Calculated properties

r2SCAN run on La₅Pb₃ (space group #193), Al substituting for Pb (Al(Pb)), 1-in-12 replacement finished: substitution energy E_sub = 1.39 eV
PET-OMAD-S (machine-learned potential) run on Ag₃Pb₃AuSb (space group #25), Bi substituting for Sb (Bi(Sb)), 1-in-4 replacement finished: substitution energy E_sub = -0.05 eV
PBEsol run on BaPbTi₂O₆ (space group #107), In substituting for Ti (In(Ti)), 1-in-6 replacement finished: substitution energy E_sub = 6.65 eV
PBEsol run on CuAu-ordered CuInS₂, Co substituting for Cu (Co(Cu)), 1-in-8 replacement finished: substitution energy E_sub = 0.98 eV
PBE run on GeSi₅N₈ (space group #166), O substituting for N (O(N)) (next to 4 Si), 1-in-16 replacement (remark: doubtful: it includes the strain energy of another functional's geometry) finished: substitution energy E_sub = -0.37 eV
PET-OMat-S (machine-learned potential) run on Zr₂SnSiO₈ (space group #119), Ga substituting for Si (Ga(Si)), 1-in-4 replacement finished: substitution energy E_sub = 4.50 eV
r2SCAN run on ThReB₄ (space group #65), Fe substituting for Re (Fe(Re)), 1-in-4 replacement finished: substitution energy E_sub = 0.35 eV
LDA run on cubic perovskite SrZrO₃, Ta substituting for Zr (Ta(Zr)), 1-in-8 replacement (remark: doubtful) finished: substitution energy E_sub = 1.88 eV
PBE+D3(BJ) run on Bi2Sb2STe5 (space group Cm), Mg substituting for Sb (site 1 of 2), 1 in 6 finished: substitution energy E_sub = -0.92 eV
PBEsol run on CSi₇ (space group #160), H substituting for C (H(C)), 1-in-4 replacement finished: substitution energy E_sub = -1.37 eV
rVV10 run on SnCuO₂ (space group #99), In substituting for Cu (In(Cu)), 1-in-8 replacement finished: substitution energy E_sub = -1.70 eV
r2SCAN run on Ta₂WMoN₄ (space group #187), Pb substituting for W (Pb(W)), 1-in-4 replacement (remark: doubtful: it includes the strain energy of another functional's geometry) finished: substitution energy E_sub = 6.50 eV
PBEsol run on SnSi₄C₃Ge₂ (space group #8), B substituting for Si (B(Si)) (site 4 of 4), 1-in-12 replacement finished: substitution energy E_sub = -0.86 eV
PBE+D3(BJ) run on NbMoSe₄ (space group #187), vanadium substituting for Mo, 1-in-4 replacement finished: substitution energy E_sub = 0.14 eV
PET-OMAD-S (machine-learned potential) run on AuSb₂ (space group #205), Bi substituting for Sb (Bi(Sb)), 1-in-16 replacement finished: substitution energy E_sub = 0.10 eV
rev-vdW-DF2 run on demicheleite-(I) (BiSI) (space group #62), Pb substituting for Bi (Pb(Bi)), 1-in-8 replacement finished: substitution energy E_sub = 0.67 eV
PET-OMAD-S (machine-learned potential) run on NaLiTaNbO₆ (space group #146), Pb substituting for Na (Pb(Na)), 1-in-4 replacement finished: substitution energy E_sub = 2.59 eV
PET-OMat-S (machine-learned potential) run on spinel CdAl₂O₄, Zn substituting for Cd (Zn(Cd)), 1-in-8 replacement finished: substitution energy E_sub = -1.23 eV
BLYP run on ferroelectric LiTaO₃, Pb substituting for Li (Pb(Li)), 1-in-8 replacement (remark: doubtful: it includes the strain energy of another functional's geometry) finished: substitution energy E_sub = 5.06 eV
revPBE+D3(BJ) run on GaAlP₂ (space group #115), Si substituting for Ga (Si(Ga)), 1-in-8 replacement (remark: doubtful: it includes the strain energy of another functional's geometry) finished: substitution energy E_sub = 1.32 eV
r2SCAN run on SnSi2O6 (space group C2), Al substituting for Sn, 1 in 4 (remark: doubtful: it includes the strain energy of another functional's geometry) finished: substitution energy E_sub = -1.95 eV
PBE run on WMoN2 (space group P3m1), S substituting for N (site 2 of 4), 1 in 16 finished: substitution energy E_sub = 2.18 eV
PBE+D3 run on SrMgSe₂ (space group #166), Rb substituting for Sr (Rb(Sr)), in-plane biaxial strain of -1.5%, (0001) orientation (pseudocubic {111}), 1-in-7 substitution (remark: doubtful: it includes the strain energy of another functional's geometry) finished: substitution energy E_sub = 3.05 eV
vdW-DF run on WSeS (space group #187), Bi substituting for S (Bi(S)) (site 2 of 2), 1-in-12 replacement (remark: doubtful: it includes the strain energy of another functional's geometry) finished: substitution energy E_sub = 3.11 eV
SevenNet-l3i5 (machine-learned potential) run on InAlPAs (space group #160), Hg substituting for In (Hg(In)), 1-in-7 replacement finished: substitution energy E_sub = 0.89 eV
SCAN run on Al2NP (space group P3m1), Se substituting for P, 1 in 9 (remark: doubtful: it includes the strain energy of another functional's geometry) finished: substitution energy E_sub = 0.43 eV
PET-OMat-S (machine-learned potential) run on Sb₂SSeTe (space group #160), Cl substituting for S (Cl(S)), -1.5% (0001) epitaxial strain, dopant fraction 1/7 (remark: doubtful: it includes the strain energy of another functional's geometry) finished: substitution energy E_sub = -0.67 eV
MACE-MPA-0 (machine-learned potential) run on ThSiS (space group I4/mmm), Ge substituting for Si, 1 in 10 finished: substitution energy E_sub = -0.21 eV
PBEsol run on SnGe₉ (space group #8), P substituting for Ge (P(Ge)) (site 8 of 9), 1-in-27 replacement finished: substitution energy E_sub = 0.56 eV
r2SCAN run on SnSi₃O₈ (space group #71), In substituting for Sn (In(Sn)), 1-in-4 replacement finished: substitution energy E_sub = 2.54 eV
r2SCAN run on WN (space group #186), B substituting for N (B(N)), 1-in-18 replacement (remark: doubtful: it includes the strain energy of another functional's geometry) finished: substitution energy E_sub = 1.25 eV
PBE run on Hf₄C₃N (space group #123), B substituting for N (B(N)), +1.6% (001) epitaxial strain, dopant fraction 1/4 (remark: doubtful) finished: substitution energy E_sub = 2.78 eV